Simulation summary

r2SCAN+D3(BJ) predicts that a selenium-for-nitrogen substitution (Se$_{N}$) (site 2 of 3) in α-triphosphorus pentanitride in C2/c, no. 15 (sublattice concentration 1/20) has a total spin moment per cell of 1 μ_B and a largest atomic spin magnetic moment of 0.097 μ_B. DFT-PBEsol gives an antimony-for-bismuth substitution (Sb$_{Bi}$) in KLi$_{6}$BiO$_{6}$ in R$\bar{3}$m, no. 166 (sublattice concentration 1/4) a substitutional energy of -2.4 eV. HISS predicts that the RbScS$_{2}$ (11$\bar{2}$0) surface in R$\bar{3}$m, no. 166 (11.4 Å thick film) (remark: doubtful: it includes the strain energy of another functional's geometry) has a surface energy γ of 0.6 J/m^2. DFT-r2SCAN predicts that Cu$_{4}$ZnCdAl$_{2}$Te$_{8}$ in Amm2, no. 38 has a D$_{calc}$ of 5.624 g/cm³, an average distance from each atom to its closest neighbor of 2.596 Å, a unit cell dimension a of 8.533 Å, a unit-cell parameter b of 8.518 Å, a unit-cell parameter c of 12.24 Å and a mean Zn–neighbor distance (4 nearest neighbors) of 2.657 Å. DFT-PBEsol predicts that Pt$_{2}$AgTe$_{3}$ in P$\bar{3}$m1, no. 164 has a ΔH$_{f}$ of -0.3 eV atom⁻¹. N12 gives the KGeTe$_{3}$ (001) surface in P$\bar{1}$, no. 2 (13.0 Å thick film) an electron affinity of 2.9 eV. MS-PBEl gives a tellurium-for-sulfur substitution (Te$_{S}$) in gallium(II) sulfide in R$\bar{3}$m, no. 166 (sublattice concentration 1/26) (remark: doubtful: it includes the strain energy of another functional's geometry) a substitutional energy of 0.7 eV. DFT-r2SCAN gives Ca$_{2}$IrRhSi$_{2}$ in P2$_{1}$/m, no. 11 a mean density of states in a window of roughly ±0.4 eV centred on E$_{F}$ of 0.454 states/eV per atom. DFT-r2SCAN gives the AuCu$_{4}$ (110) surface in I4/m, no. 87 (4.1 Å thick film) a mean density of states in a window of roughly ±0.2 eV centred on E$_{F}$ of 0.265 states/eV per atom. DFT-PBEsol gives the BaMgCuAs$_{2}$ (100) surface in I$\bar{4}$m2, no. 119 (4.2 Å thick film) a surface energy γ of 0.7 J/m^2. DFT-HSE06 predicts that the Ru$_{5}$Pt (11$\bar{2}$0) surface in P$\bar{6}$m2, no. 187 (4.1 Å thick film) has a vacuum work function of 4.5 eV. vdW-DF-C09 predicts that the Fe$_{4}$Pt$_{3}$Pd$_{2}$ (001) surface in C2/m, no. 12 (23.0 Å thick film) has a vacuum work function of 4.8 eV. DFT-PBEsol predicts that the Au$_{5}$Zn$_{4}$Ge (110) surface in P4/mmm, no. 123 (6.8 Å thick film) has a vacuum work function of 4.8 eV. DFT-HSE06 predicts that KAgRuCl6 in P312 (remark: doubtful) has a calculated largest E$_{g}$ near the Fermi energy of 1.449 eV. HSE06+D3(BJ) predicts that HfZr$_{3}$SeTe$_{7}$ in Pm, no. 6 has a mean density of states in a window of roughly ±0.4 eV centred on E$_{F}$ of 0.137 states/eV per atom. DFT-HSE06 gives the silver antimony sulfide (001) surface in P2/c, no. 13 (5.4 Å thick film) a calculated E$_{gap}$ of 1.7 eV. Experimentally, bulk AgSbS2 (phase not stated) has a band gap of 1.72 eV.